Computed values

Calculations on rhombohedral Mg4Pt2Ag (R-3m, rhombohedral) (-2.4% biaxial strain in the (0001) plane) with HSE06 yield a theoretical band gap of 0.0 eV.

With PBEsol, we obtain for cubic RuPtCuAl (F-43m, cubic) a theoretical band gap of 0.0 eV.

Calculations on MnP-type MoAs (+0.75% uniaxial strain along [010]) with HSE06 yield a theoretical band gap of 0.0 eV.

With r2SCAN0+SOC, we obtain for hexagonal NaZnP (P-6m2, hexagonal) a theoretical band gap of 1.9 eV.

In experiments on unstrained CuSbS2 (Pnma), the band gap is 1.5 eV (approximate). Calculations on chalcostibite CuSbS2 (Pnma) (-3.6% uniaxial strain along [010]) with PBEsol yield a theoretical band gap of 0.6 eV.

With GW (G0W0 from r2SCAN), we obtain for rhombohedral KPF6 (R-3, rhombohedral) a theoretical band gap of 12.7 eV.

With r2SCAN+D3(BJ), we obtain for Au2CO3 (P21/m) a theoretical band gap of 0.5 eV.

With RS-DDH, we obtain for CO2-III a theoretical band gap of 11.6 eV.

With rVV10, we obtain for hexagonal Mg7Zn (P-6m2, hexagonal) (-0.5% uniaxial strain along [1-100]) a theoretical band gap of 0.0 eV.

With r2SCAN+D3(BJ)-ATM, we obtain for monoclinic C6N12O16 (P21/c, monoclinic) (at 3 GPa) a theoretical band gap of 2.8 eV.

Calculations on CsCl-type RhIn (Pm-3m) with GW (G0W0 from PBE) yield a theoretical band gap of 0.0 eV.

Calculations on orthorhombic Ge3Se2S (Amm2, orthorhombic) (+1.6% biaxial strain in the (001) plane) with rev-vdW-DF2 yield a theoretical band gap of 0.0 eV.

Measurements on HfSe2 (P-3m1) find a band gap of 1.13 eV. With r2SCANh, we obtain for orthorhombic HfSe2 (Pnma, orthorhombic) a theoretical band gap of 1.0 eV.

Experiment gives unstrained V3Ge (A15, Pm-3n) a band gap of 0 eV (a metal, no gap). Calculations on A15 V3Ge (Pm-3n, cubic) (+1.8% shear strain between [110] and [001]) with r2SCAN+D3(BJ)-ATM yield a theoretical band gap of 0.0 eV.

Calculations on monoclinic SbCl5 (P21/c, monoclinic) with HSE06+D3(BJ) yield a theoretical band gap of 3.0 eV.

Calculations on tetragonal SrCaTe4 (P4/nbm, tetragonal) (+1.6% uniaxial strain along [110]) with HSEsol yield a theoretical band gap of 0.7 eV.

Calculations on orthorhombic CrIrTe (Cmcm, orthorhombic) (at 4 GPa) with HSE06+D3(BJ) yield a theoretical band gap of 0.0 eV.

With B3PW91, we obtain for monoclinic NaAlCr2O8 (C2/m, monoclinic) a theoretical band gap of 3.9 eV.

Calculations on rhombohedral NiPbH6 (R-3m, rhombohedral) (+2.4% biaxial strain in the (10-10) plane) with TPSSh yield a theoretical band gap of 2.9 eV.

Calculations on HfMoSe3Te (P3m1) with r2SCAN+rVV10 yield a theoretical band gap of 0.0 eV.

As measured, ZnGeP2 (chalcopyrite, I-42d) has a band gap of 2.2 eV (298 K). Calculations on orthorhombic ZnGeP2 (Aem2, orthorhombic) with HSE06 yield a theoretical band gap of 0.9 eV.

Calculations on CaZn2O3 (Immm) with HSE06 yield a theoretical band gap of 3.0 eV.

With PBEsol, we obtain for Al4Ti3C6 (R-3m) a theoretical band gap of 0.0 eV.

With MS1, we obtain for NbAuAl (P63/mmc) a theoretical band gap of 0.0 eV.

Calculations on Ti2CdI4 (C2/m) with r²SCAN (remark: doubtful: so small a gap may close between the k-points) yield a theoretical band gap of 0.1 eV.

Calculations on monoclinic BeAs2 (C2/c, monoclinic) (-1.6% biaxial strain in the (001) plane) with HSE06 yield a theoretical band gap of 0.9 eV.

Calculations on tetragonal FeCoNi4Zn2C2 (I4/mmm, tetragonal) with rev-vdW-DF2 yield a theoretical band gap of 0.0 eV.

With HSE06, we obtain for tetragonal GdPd2Si2 (I4/mmm, tetragonal) (-4.5% uniaxial strain along [001], other dimensions held) a theoretical band gap of 0.0 eV.

Calculations on hexagonal WMoSeTe3 (P-6m2, hexagonal) with HSE06 yield a theoretical band gap of 0.7 eV.

Experimentally, LiInTe2 (I-42d) has a band gap of 1.46 eV (chalcopyrite). With GLLB-SC, we obtain for chalcopyrite LiInTe2 a theoretical band gap of 2.6 eV.

Measurements on unstrained MgSiN2 (Pna21) find a band gap of 5.6 eV (X-ray emission and absorption). Calculations on chalcopyrite MgSiN2 (I-42d, tetragonal) (+2.4% biaxial strain in the (001) plane) with LAK yield a theoretical band gap of 4.6 eV.

Calculations on tetragonal LaNiNb2O7I (P4/mmm, tetragonal) with HSE06 yield a theoretical band gap of 0.0 eV.